Computed values

Within LAK on r2SCAN geometries, a Zn atom (bonded to 4 O at 1.88 to 2.09 Å) in amorphous InGaZnO4 quenched at 3 K/ps (quenched sample no. 7, free of defects) (remark: such values missed their lab check; a learned potential made the glass) is found to have a quadrupole coupling C_Q of ⁶⁷Zn of 23.6 MHz.